DFT results

When a Ga atom (bonded to 4 O; 3.26 Å from the defect) at an O vacancy holding one H (charge +1; as H on metal; the missing O was bonded to 1 In, 1 Ga and 2 Zn; nearest metals Ga at 1.9 Å, Zn at 2.4 Å, Zn at 2.5 Å, In at 2.8 Å and Ga at 3.3 Å) in a-InGaZnO4 cooled at a rate of 270 × 10¹² K/s is calculated with HSE06 on r²SCAN geometries (remark: such values missed their lab check; a learned potential made the glass), the quadrupole coupling C_Q of ⁷¹Ga is -9.9 MHz.